{"compound": "a-(Sn0.79Zr0.21)O2", "method": "r2SCAN+rVV10", "remark": "a learned potential made the glass", "density [g/cm³]": 6.411, "Young's modulus [GPa]": 141, "mean coordination of the cations": 6.10, "mean bond length [Å]": 2.088, "formation energy [eV/atom]": -2.15}
{"compound": "a-Hf-Mg-La-O (cation ratio Hf:Mg:La = 42:39:19)", "method": "r2SCAN+rVV10", "remark": "a learned potential made the glass", "density [g/cm³]": 6.842, "Young's modulus [GPa]": 121, "mean coordination of the cations": 5.71, "mean bond length [Å]": 2.153, "formation energy [eV/atom]": -3.47}
{"compound": "amorphous La40Sr35Zr17Hf8 oxide", "method": "r2SCAN+rVV10", "remark": "a learned potential made the glass", "density [g/cm³]": 5.691, "Young's modulus [GPa]": 75.6, "mean coordination of the cations": 6.15, "mean bond length [Å]": 2.404, "formation energy [eV/atom]": -3.50}
{"compound": "a-Zr-La-O (cation ratio Zr:La = 60:40)", "method": "r2SCAN+rVV10", "remark": "a learned potential made the glass", "density [g/cm³]": 5.763, "Young's modulus [GPa]": 106, "mean coordination of the cations": 6.49, "mean bond length [Å]": 2.283, "formation energy [eV/atom]": -3.71}
{"compound": "a-In-Ga-Mg-O (cation ratio In:Ga:Mg = 71:16:13)", "method": "r2SCAN+rVV10", "remark": "a learned potential made the glass", "density [g/cm³]": 6.336, "Young's modulus [GPa]": 110, "mean coordination of the cations": 5.38, "mean bond length [Å]": 2.113, "formation energy [eV/atom]": -1.93}
{"compound": "amorphous antimony-tellurium-selenium (8 at.% Sb, 64 at.% Te and 28 at.% Se)", "method": "r2SCAN+rVV10", "remark": "a learned potential made the glass", "density [g/cm³]": 5.454, "Young's modulus [GPa]": 19.3, "mean coordination": 2.25, "mean bond length [Å]": 2.729, "formation energy [eV/atom]": 0.0618}
{"compound": "a-Hf-Y-Al-O (cation ratio Hf:Y:Al = 45:28:27)", "method": "r2SCAN+rVV10", "remark": "a learned potential made the glass", "density [g/cm³]": 6.821, "Young's modulus [GPa]": 138, "mean coordination of the cations": 5.91, "mean bond length [Å]": 2.107, "formation energy [eV/atom]": -3.65}
{"compound": "amorphous zirconium-nickel-boron (69 at.% Zr, 22 at.% Ni and 9 at.% B)", "method": "r²SCAN", "remark": "a learned potential made the glass", "density [g/cm³]": 6.796, "mean coordination": 12.0, "mean bond length [Å]": 2.977, "formation energy [eV/atom]": -0.162}
{"compound": "amorphous cobalt-tantalum-boron (74 at.% Co, 13 at.% Ta and 13 at.% B)", "method": "r²SCAN", "remark": "a learned potential made the glass", "density [g/cm³]": 10.33, "mean coordination": 12.2, "mean bond length [Å]": 2.498, "formation energy [eV/atom]": 0.0178}
{"compound": "a-Ti-La-Ge-O (cation ratio Ti:La:Ge = 50:26:24)", "method": "r2SCAN+rVV10", "remark": "a learned potential made the glass", "density [g/cm³]": 4.688, "Young's modulus [GPa]": 86.8, "mean coordination of the cations": 5.74, "mean bond length [Å]": 2.107, "formation energy [eV/atom]": -3.06}
{"compound": "amorphous indium-germanium-silicon-tellurium (12 at.% In, 17 at.% Ge, 35 at.% Si and 36 at.% Te)", "method": "r2SCAN+rVV10", "remark": "a learned potential made the glass", "density [g/cm³]": 4.746, "Young's modulus [GPa]": 40.3, "mean coordination": 3.32, "mean bond length [Å]": 2.589, "formation energy [eV/atom]": 0.0199}
{"compound": "a-(Y0.88Al0.12)2O3", "method": "r2SCAN+rVV10", "remark": "a learned potential made the glass", "density [g/cm³]": 4.885, "Young's modulus [GPa]": 112, "mean coordination of the cations": 5.91, "mean bond length [Å]": 2.237, "formation energy [eV/atom]": -3.74}